compound & symmetry & theory & result \\
\hline
CsAg2TaS4 & Ama2 & r²SCAN+rVV10 & mean Bader basin volume V_Bader of Cs 39.3 Å^3; mean Bader basin volume V_Bader of Ag 22.2 Å^3; mean Bader basin volume V_Bader of Ta 13.7 Å^3; mean Bader basin volume V_Bader of S 31.9 Å^3 \\
MoSbOF9 & P2_1/c & r²SCAN+rVV10 & mean Bader basin volume V_Bader of Mo 8.8 Å^3; mean Bader basin volume V_Bader of Sb 8.2 Å^3; mean Bader basin volume V_Bader of O 16.7 Å^3; mean Bader basin volume V_Bader of F 14.8 Å^3 \\
ZnZrF6 (zinc hexafluorozirconate) & Fm-3m & r2SCAN & mean Bader basin volume V_Bader of Zn 8.4 Å^3; mean Bader basin volume V_Bader of Zr 9.9 Å^3; mean Bader basin volume V_Bader of F 16.4 Å^3 \\
AgRhF5 & C2/c & r2SCAN & mean Bader basin volume V_Bader of Ag 18.3 Å^3; mean Bader basin volume V_Bader of Rh 11.1 Å^3; mean Bader basin volume V_Bader of F 14.3 Å^3 \\
AuSnTe & P2_13 & r²SCAN+rVV10 & mean Bader basin volume V_Bader of Au 24.2 Å^3; mean Bader basin volume V_Bader of Sn 22.6 Å^3; mean Bader basin volume V_Bader of Te 30.6 Å^3 \\
FePtSbO6 & P-31c & r²SCAN+U & mean Bader basin volume V_Bader of Fe 8.1 Å^3; mean Bader basin volume V_Bader of Pt 12.2 Å^3; mean Bader basin volume V_Bader of Sb 8.9 Å^3; mean Bader basin volume V_Bader of O 11.6 Å^3 \\
Cu2Ag7 & I4/mmm & r2SCAN & mean Bader basin volume V_Bader of Cu 12.2 Å^3; mean Bader basin volume V_Bader of Ag 17.1 Å^3 \\
Pt2GaGe & P21/m & r2SCAN & mean Bader basin volume V_Bader of Pt 19.7 Å^3; mean Bader basin volume V_Bader of Ga 12.0 Å^3; mean Bader basin volume V_Bader of Ge 13.3 Å^3 \\
Rh2PdPt3 & P4/mmm & r2SCAN & mean Bader basin volume V_Bader of Rh 13.4 Å^3; mean Bader basin volume V_Bader of Pd 14.1 Å^3; mean Bader basin volume V_Bader of Pt 15.8 Å^3 \\
BaLaNi2 & Amm2 & r2SCAN & mean Bader basin volume V_Bader of Ba 31.9 Å^3; mean Bader basin volume V_Bader of La 29.2 Å^3; mean Bader basin volume V_Bader of Ni 24.3 Å^3 \\
Ag8BSe6 & Pmn2_1 & r2SCAN & mean Bader basin volume V_Bader of Ag 19.7 Å^3; mean Bader basin volume V_Bader of B 6.8 Å^3; mean Bader basin volume V_Bader of Se 24.8 Å^3 \\
Rb5KTe3 & C2/c & r²SCAN+rVV10 & mean Bader basin volume V_Bader of Rb 33.1 Å^3; mean Bader basin volume V_Bader of K 26.5 Å^3; mean Bader basin volume V_Bader of Te 70.2 Å^3 \\
NaTbO2 & I4_1/amd & r2SCAN & mean Bader basin volume V_Bader of Na 8.1 Å^3; mean Bader basin volume V_Bader of Tb 14.2 Å^3; mean Bader basin volume V_Bader of O 16.4 Å^3 \\
Ni2NbIn & Fm-3m & r2SCAN & mean Bader basin volume V_Bader of Ni 13.7 Å^3; mean Bader basin volume V_Bader of Nb 14.2 Å^3; mean Bader basin volume V_Bader of In 16.2 Å^3 \\
Ca2Rh5AlP2 & P4/mbm & r2SCAN & mean Bader basin volume V_Bader of Ca 11.6 Å^3; mean Bader basin volume V_Bader of Rh 19.3 Å^3; mean Bader basin volume V_Bader of Al 10.3 Å^3; mean Bader basin volume V_Bader of P 13.1 Å^3 \\
AgAu & I4_1/amd & r2SCAN & mean Bader basin volume V_Bader of Ag 15.8 Å^3; mean Bader basin volume V_Bader of Au 19.0 Å^3 \\
NiRhCuSn & F-43m & r2SCAN & mean Bader basin volume V_Bader of Ni 12.2 Å^3; mean Bader basin volume V_Bader of Rh 16.7 Å^3; mean Bader basin volume V_Bader of Cu 11.4 Å^3; mean Bader basin volume V_Bader of Sn 15.2 Å^3 \\
K2BaCeF8 & I-4m2 & r2SCAN & mean Bader basin volume V_Bader of K 18.7 Å^3; mean Bader basin volume V_Bader of Ba 24.1 Å^3; mean Bader basin volume V_Bader of Ce 15.1 Å^3; mean Bader basin volume V_Bader of F 15.7 Å^3 \\
Y2Bi & Pnma & r²SCAN+rVV10 & mean Bader basin volume V_Bader of Y 22.4 Å^3; mean Bader basin volume V_Bader of Bi 43.9 Å^3 \\
FrY5S8 & C2/m & r²SCAN+rVV10 & mean Bader basin volume V_Bader of Fr 42.6 Å^3; mean Bader basin volume V_Bader of Y 14.6 Å^3; mean Bader basin volume V_Bader of S 33.0 Å^3 \\
CsAg(BF4)2 & R-3 & r2SCAN & mean Bader basin volume V_Bader of Cs 34.8 Å^3; mean Bader basin volume V_Bader of Ag 20.9 Å^3; mean Bader basin volume V_Bader of B 1.0 Å^3; mean Bader basin volume V_Bader of F 15.8 Å^3 \\
GaAl3P4 & P-43m & r2SCAN & mean Bader basin volume V_Bader of Ga 14.8 Å^3; mean Bader basin volume V_Bader of Al 6.3 Å^3; mean Bader basin volume V_Bader of P 32.6 Å^3 \\
Zr3Ir2CuZnGa2 & Amm2 & r2SCAN & mean Bader basin volume V_Bader of Zr 13.4 Å^3; mean Bader basin volume V_Bader of Ir 23.6 Å^3; mean Bader basin volume V_Bader of Cu 15.7 Å^3; mean Bader basin volume V_Bader of Zn 15.2 Å^3; mean Bader basin volume V_Bader of Ga 16.4 Å^3 \\
Ta2Au & I4/mmm & r2SCAN & mean Bader basin volume V_Bader of Ta 16.4 Å^3; mean Bader basin volume V_Bader of Au 19.8 Å^3 \\
Mg4Pt5In & P4/mmm & r2SCAN & mean Bader basin volume V_Bader of Mg 5.1 Å^3; mean Bader basin volume V_Bader of Pt 24.8 Å^3; mean Bader basin volume V_Bader of In 14.3 Å^3 \\
Y3In2Te6 & C2/m & r²SCAN+rVV10 & mean Bader basin volume V_Bader of Y 16.5 Å^3; mean Bader basin volume V_Bader of In 25.7 Å^3; mean Bader basin volume V_Bader of Te 44.9 Å^3 \\
Rb2Mg3GeP4 & C222 & r²SCAN+rVV10 & mean Bader basin volume V_Bader of Rb 29.0 Å^3; mean Bader basin volume V_Bader of Mg 6.4 Å^3; mean Bader basin volume V_Bader of Ge 17.2 Å^3; mean Bader basin volume V_Bader of P 39.3 Å^3 \\
Eu2Hf2O7 (europium hafnate) & Fd-3m & r2SCAN & mean Bader basin volume V_Bader of Eu 15.2 Å^3; mean Bader basin volume V_Bader of Hf 9.9 Å^3; mean Bader basin volume V_Bader of O 13.9 Å^3 \\
K5AuAs2 & P6_3/mmc & r²SCAN+rVV10 & mean Bader basin volume V_Bader of K 25.1 Å^3; mean Bader basin volume V_Bader of Au 37.5 Å^3; mean Bader basin volume V_Bader of As 51.6 Å^3 \\
Fe2Pt2Cu & C2/m & r2SCAN & mean Bader basin volume V_Bader of Fe 10.4 Å^3; mean Bader basin volume V_Bader of Pt 18.1 Å^3; mean Bader basin volume V_Bader of Cu 11.1 Å^3 \\
In2TeSe2 & C2/m & r²SCAN+rVV10 & mean Bader basin volume V_Bader of In 19.8 Å^3; mean Bader basin volume V_Bader of Te 38.3 Å^3; mean Bader basin volume V_Bader of Se 34.0 Å^3 \\
TbPtSn & Pnma & r2SCAN & mean Bader basin volume V_Bader of Tb 17.2 Å^3; mean Bader basin volume V_Bader of Pt 27.0 Å^3; mean Bader basin volume V_Bader of Sn 21.5 Å^3 \\